DFT results

Calculations on an orthorhombic CdAg2SiSe2Te2(110) slab (Fmm2, no. 42) (15.1 Å film) with HISS yield an ionization potential of 6.03 eV.